r²SCAN+rVV10 shifted to the HSE06 gap run on Na3Sr3Sb2P (P-62m, No. 189) finished: refractive index at 589 nm (across c) = 3.40, refractive index at 589 nm (along c) = 3.42
r2SCAN run on Sr3Au4Ge4 (Immm, No. 71) finished: reflectance (450 nm) = 41 %, reflectance (550 nm) = 49 %, reflectance (633 nm) = 47 %, reflectance (650 nm) = 48 %
r2SCAN run on Hf6IrAl2 (P-62m, No. 189) finished: nearest neighbours (Hf–Ir) = 2.66 Å, nearest neighbours (Hf–Al) = 2.94 Å
r2SCAN run on Ti4Nb3Al (P4/mmm, No. 123) finished: plasma frequency = 3.29 eV, rms Fermi velocity = 2.67 ×10⁵ m/s, resistivity times mean free path = 13.4 ×10⁻¹⁶ Ω m², lowest plasma frequency = 3.26 eV, highest plasma frequency = 3.37 eV, resistivity times mean free path along best axis = 12.3 ×10⁻¹⁶ Ω m²
r2SCAN run on Pd4Ag2Au3 (C2/m, No. 12) finished: interband ε2 (3 eV) = 10, interband ε2 (5 eV) = 4.9
r2SCAN run on Sc8Ru2Zn (Imm2, No. 44) finished: elastic constant (C44) = 13.0 GPa, elastic constant (C55) = 31.8 GPa, elastic constant (C66) = 41.3 GPa
r2SCAN run on Cs4H4Te2O10·10H2O (P-1, No. 2) finished: calculated band gap = 3.99 eV
r2SCAN run on Fr3NpF6 (C2/m) finished: magnetisation = 0.18 T